{"compound": "amorphous InGaZnO4", "system": "In atom (neighbours O at 2.11, 2.16, 2.16, 2.18 and 2.27 Å; nearest metal Zn at 3.05 Å; 2.26 Å from the defect) at an O vacancy (charge +1; the missing O was bonded to 3 In and 1 Ga; nearest metals In at 2.1 Å, In at 2.3 Å, Ga at 2.3 Å, In at 2.5 Å and Ga at 3.4 Å)", "method": "HSE06 on r2SCAN geometries", "remark": "not checked against measurements; a learned potential made the glass; it may ionize in a larger cell; this method's Ga and In couplings were 30 to 70% too small in two measured radicals; the isotropic part lacks core polarization; this form is never the stable one in HSE06", "A_iso(¹¹⁵In) [MHz]": 924, "principal ¹¹⁵In hyperfine coupling constant of least magnitude [MHz]": 906, "¹¹⁵In hyperfine interaction along the principal axis of second-strongest coupling [MHz]": 908, "¹¹⁵In HFCC (largest-magnitude principal component) [MHz]": 960}
{"compound": "gas-phase dissociative electron attachment e⁻ + SiMe(OEt) → SiMe⁻ + OEt", "method": "B2GP-PLYP-D3(BJ)//ωB97X-D3(BJ)", "remark": "not checked against measurements; a structure keeps a stray imaginary mode", "thermochemical threshold at 0 K [eV]": 3.95}
{"compound": "BMe3 adsorbed on bare W(110)", "system": "coverage 0.88 per nm², intact", "method": "rev-vdW-DF2", "remark": "the same calculation in r2SCAN+rVV10 missed its lab check", "adsorbate binding energy E_b (more negative = stronger binding) [eV]": -1.48}
{"compound": "a free-standing (111) film of 8 cation layers cut from rhombohedral (R3) HfO2", "system": "indexed on a 5.1 × 5.1 × 5.1 Å cell, bare, faces named by its polarization as cut", "method": "r2SCAN+rVV10", "remark": "not checked against measurements; the film left that phase as it relaxed, and what it became depends on the search", "ECoN in cation layer 7 (numbered from the positive face of the polarization)": 6.7, "ECoN in cation layer 8 (numbered from the positive face of the polarization)": 5.7}
{"compound": "a-Al3Zr", "system": "melt-quenched", "method": "PBEsol", "remark": "a learned potential made the glass", "g(E_F) [states/(eV atom)]": 0.47, "energy above the I4/mmm crystal [eV/atom]": 0.249}
{"compound": "an O vacancy holding two H in amorphous In-Ga-Zn oxide (In:Ga:Zn = 3:1:1)", "method": "r2SCAN", "remark": "a learned potential made the glass; not checked against measurements; the RPA puts such levels lower in energy", "std. dev. of the charge-state transition level ε(+2/0) over sites [eV]": 0.28, "site-to-site variation (standard deviation) of the +2/0 level, after any energetically favorable hop at each charge [eV]": 0.32}
{"compound": "the gas-phase dissociative ionization e⁻ + TiCpF3 → TiCpF2⁺ + F + 2 e⁻", "method": "B2GP-PLYP-D3(BJ)//ωB97X-D3(BJ)", "remark": "not checked against measurements", "thermochemical threshold at 0 K [eV]": 13.00}
{"compound": "otherwise clean Si(001)-(2×1) surface", "system": "reaction SiHCl* → Si* + HCl(g) (elimination from an adsorbed fragment; the group's Cl leaves with one of its own H atoms) bridging neighbouring atoms of two dimers in one row (Si and Si), 2.36 nm² cell", "method": "HSE06-D3(BJ)//r2SCAN+rVV10", "remark": "not checked against measurements; a state with two lone dangling bonds may have a lower, spin-polarized form", "ΔE_rxn (separated products) [eV]": 2.11}